Computed values

HSE06 ΔSCF on r2SCAN geometries predicts that a F substitutional on O next to a F substitutional on O in monoclinic hafnium dioxide (charge 0, on the O site with 3 Hf at 2.04 to 2.14 Å, atom: F with 3 Hf at 2.15 to 2.58 Å, 1 F at 2.27 Å and 5 O at 2.50 to 2.72 Å, part of the defect) (remark: such values missed their lab check, which had only other elements) has a F 1s BE shift referenced to the fluorine-on-oxygen defect with charge +1 of -0.97 eV.
RPBE ΔSCF on r2SCAN+rVV10 geometries gives an F atom (bonded to Mo; F-Mo 1.85 Å; one of 2 alike) of intact adsorbed MoF6 on fully oxygen-covered TiN(111), with the O adatoms extending the N sublattice and a third of them carrying H (surface coverage 1.08 nm⁻²) (remark: not checked against measurements; an idealized termination; may be in another magnetic state; a bond of the surface opens; a charge-transfer final state, so the main line may lie higher) a F 1s core-electron binding energy shift (ΔCEBE) relative to F bound to Mo in an isolated MoF₆ molecule once the adsorbate-free substrate's work function is added of -5.98 eV.